[HSE06 on r2SCAN+rVV10 geometries] layered hexagonal (held flat) GaN with Cr on 8.33% of the cation sites, stress-free, one quasi-random Ga44Cr4N48 cell (remark: not checked against measurements): valence band edge relative to the wurtzite VBM, with levels aligned at the anions = -0.53 eV, shift of the conduction band minimum from its wurtzite-phase value, referenced to the anions = 0.00 eV
[PBEsol] OH-terminated amorphous SiO2 (4.1 OH nm⁻²), band of the O-H stretch of hydrogen-bonded OH bonded to Si (the lower in wavenumber of 2 such; one mode per cell) at the reacting site after the step O-H* + O-Ru(C5H5)* → (O)2Ru* + CpH (earlier: RuCp2 binds at O-H and loses Cp as CpH), 1.5 nm² surface cell (remark: not checked against measurements; one small patch, and a learned potential made the glass; the product may have lower forms): out-of-plane IR intensity per cell = 0.9 km/mol
[r2SCAN+rVV10] bare monoclinic HfO2(001), O atom (bonded to C and Si, and to 2 Hf of the surface) of intact adsorbed Si(OEt)4, coverage 0.95 per nm² (remark: the surface is metastable, as it has a lower form; partly dissociated, with a bond stretched by over 18%; at best metastable, as a reacted form is lower): length of the O–C bond = 1.47 angstrom, length of the O–Si bond = 1.95 angstrom, minimum O–Hf bond distance to the substrate = 2.32 angstrom, longest O–Hf bond length to the surface = 2.39 angstrom, height relative to the topmost heavy atom of the surface before adsorption = 0.6 angstrom
[PBEsol] polar orthorhombic (Pca21) HfO2 with Y on 12.5% of the cation sites and compensating vacancies on 3.12% of the O sites, (111) film at +2% biaxial strain, one quasi-random Hf28Y4O62 cell, lowest unconstrained path found for polarization reversal in 32 formula units (remark: not checked against measurements): ferroelectric switching barrier = 27.7 meV per formula unit
[harmonic transition-state theory on r2SCAN+rVV10//rev-vdW-DF2] reaction Ir(CH2CHCHCH2)(Cp)* → Ir(CH2CHCHCH2)* + (Cp)* on Ir(111) precovered with 7.4 O per nm², supercell area of 1.61 nm² (remark: the same calculation in rev-vdW-DF2 missed its lab check on clean surfaces' barriers; any barrier to entering the layer is left out; DFT didn't follow the whole path; may be too fast, as any rise to the separated fragments isn't counted): log10(reaction probability per collision from the gas) at 300 °C, site blocking by the layer ignored = -4.0
[HSE06] near-interface O vacancy complexed with 2 F atoms at a-Al2O3/β-Ga2O3(-201), a-Al2O3 side of interface 2, d = 0.7 Å (remark: one site in one model; a lower structure may be missing; includes a wider rearrangement of the stack; not checked against measurements): passivation reaction energy (negative if exothermic) exchanging atoms with F2 molecules (Fermi level at mid-gap of β-Ga2O3) = -6.15 eV, passivation reaction energy (negative if exothermic) from 2 HF, releasing H2 (Fermi level at mid-gap of β-Ga2O3) = -0.34 eV
[harmonic transition-state theory on optB88-vdW//rev-vdW-DF2] reaction AlH3(N(CH3)3)* → AlH2(N(CH3)3)* + H* on Al/Ni-terminated NiAl(110) precovered with 2.1 PF3 per nm², supercell area of 0.94 nm² (remark: the same calculation in rev-vdW-DF2 missed its lab check on clean surfaces' barriers; may be too fast, as any rise to the separated fragments isn't counted): lg(k_fwd/s⁻¹) at 200 °C = 11.6, lg(k_fwd/s⁻¹) at 300 °C = 11.8, lg(k_fwd/s⁻¹) at 400 °C = 11.9, log10(reaction probability per collision from the gas) at 300 °C, site blocking by the layer ignored = 0.0
[HSE06 on r2SCAN geometries] amorphous In-Ga-Zn-O (In:Ga:Zn = 1:3:2), O atom (bonded to 1 In and 2 Ga; 2.53 Å from the defect) at an O vacancy (charge +2; the missing O was bonded to 1 In, 2 Ga and 1 Zn; nearest metals In at 2.0 Å, Ga at 2.3 Å, Zn at 2.4 Å, Ga at 2.4 Å and In at 2.7 Å) (remark: such values missed their lab check; a learned potential made the glass; includes a lasting rearrangement of the glass): ¹⁷O C_Q = 4.39 MHz
[r²SCAN] C [Fd-3m], nearest-neighbor Mg_C–Si_C pair, charge-state-specific ground-state geometry (remark: one charge would lose its carrier to a band): (0/1+) CTL above the VBM = -0.15 eV, pressure derivative of the (+1/0) level position above the valence-band maximum = -3 meV/GPa, d[EC − ε(+1/0)]/dP = 8 meV/GPa
[PBEsol ΔSCF on r2SCAN+rVV10 geometries] β-Si3N4 (0001) with surface densities of 6.0 nm⁻² for NH2 and 6.0 nm⁻² for NH, C atom (in a molecule with no bond to the surface; bonded to O and 3 C; C-O 1.43 Å, C-C 1.52 to 1.53 Å; one of 3 alike) of intact adsorbed Hf(OtBu)4, surface coverage 0.67 nm⁻² (remark: not checked against measurements): core-level C 1s binding-energy shift (relative to C bonded to O and 3 C in gaseous Hf(OtBu)4) = -0.72 eV
[LAK on r2SCAN geometries] a-Ga-Zn-O (cation ratio Ga:Zn = 5:1), O atom (bonded to 3 Ga; 3.08 Å from the defect) at an O vacancy holding two H (charge 0; as two H on metals; the missing O was bonded to 2 Ga and 1 Zn; nearest metals Ga at 1.7 Å, Ga at 1.9 Å, Zn at 2.0 Å, Ga at 3.0 Å and Ga at 3.2 Å) (remark: such values missed their lab check; a learned potential made the glass): ¹⁷O C_Q = 6.11 MHz
[RPBE//rev-vdW-DF2] the reaction H2* → 2 H* on Ru(10-15) precovered with 1.8 dmpd per nm², 1.69 nm² cell, dmpd: 2,4-dimethylpentadienyl (remark: not checked against measurements; an adsorbed state may be short-lived; it may split as it lands): reaction energy for separately adsorbed reactants and products = -0.85 eV
[r2SCAN on HSE06 geometries] sinoite (Si2N2O), nearest-neighbor C_N–C_N pair, charge -1, spin 1/2, about C1 symmetry, nucleus: O with 2 Si at 1.61 to 1.63 Å, 2.79 Å from the atom with the most spin (remark: in a test radical the isotropic part was over 25% off the all-electron value): a_iso(¹⁷O) = -13.1 MHz, ¹⁷O dipolar hyperfine coupling T (A∥ = a_iso + 2T) = -2.18 MHz
[PBEsol on HSE06 geometries] α-Al2O3, nearest-neighbor Cl_O–Ga_Al pair, charge +2, spin 1/2, about C1 symmetry, nucleus: Ga with 4 O at 1.80 to 2.11 Å and 1 Cl at 2.33 Å, part of the defect, 2.63 Å from the atom with the most spin: nuclear quadrupole coupling constant (NQCC) of gallium-69 = 44.9 MHz, net unpaired spin inside the atomic Voronoi polyhedron = 0.001 electrons
[rev-vdW-DF2//r2SCAN+rVV10] otherwise clean GaAs(110) at ε∥ = +3.0%, reaction CH3* + H* → CH4(g) (recombinative desorption) at two bonded surface atoms (Ga-CH3 and As-H), 1.44 nm² supercell (remark: not checked against measurements): reaction energy ΔEr to the isolated products = -0.23 eV, energy of reaction to the adsorbed products (desorption not included) = -0.38 eV, desorption energy of the volatile product = 0.15 eV
[a mean-field microkinetic model on rev-vdW-DF2 (worse than guessing on published processes)] thermal ALD of Ni on Ni(111) from Ni(CH2CHCH2)2, then HI, then H2, doses: 10 Pa for 2 s then 100 Pa for 10 s then 100 Pa for 10 s, with 5 s purges (remark: this model missed its lab check; the model has no sink for the precursor's carbon, so any that stays limits growth; by-products leave only because the model's crowding weakens their binding; self-limited growth): net GPC (Ni, 200 °C) = 1.9 atoms/nm²